First-principles data

ScRuCo2C in P4/mmm, +2% biaxial strain in the (001) plane by optB88-vdW -> density of electronic states g(E) within roughly 0.2 eV on either side of the Fermi level 0.449 states/eV per atom, spin polarisation of the electronic states near the Fermi level -49.91 %, max. atomic spin moment ms 0.560 μ_B, strain energy 12.70 meV atom⁻¹, mean in-plane stress σ∥ (positive = tensile) 8.273 GPa
Au2Pd3In in P-6m2 by LDA -> density of electronic states g(E) within roughly 0.2 eV on either side of the Fermi level 1.183 states/eV per atom
ScPt2Ag in No. 123 by r²SCAN+SOC (remark: doubtful) -> density of electronic states g(E) within roughly 0.2 eV on either side of the Fermi level 0.294 states/eV per atom, ⟨vF⟩ 3.897 10⁵ m/s
WNb2Mo3 in No. 123 by HSE06 -> density of electronic states g(E) within roughly 0.2 eV on either side of the Fermi level 0.377 states/eV per atom
RhPt3Zn4 in No. 123 by WC -> density of electronic states g(E) within roughly 0.2 eV on either side of the Fermi level 0.221 states/eV per atom
Ni5Cd in No. 123 by LDA -> density of electronic states g(E) within roughly 0.2 eV on either side of the Fermi level 1.502 states/eV per atom, spin polarisation of the electronic states near the Fermi level -67.98 %, max. atomic spin moment ms 0.660 μ_B
C54 TiSi2 in Fddd by HISS -> density of electronic states g(E) within roughly 0.2 eV on either side of the Fermi level 0.267 states/eV per atom
NbCu2 in No. 191, 12 GPa by r2SCAN -> density of electronic states g(E) within roughly 0.2 eV on either side of the Fermi level 0.280 states/eV per atom, ⟨vF⟩ 5.656 10⁵ m/s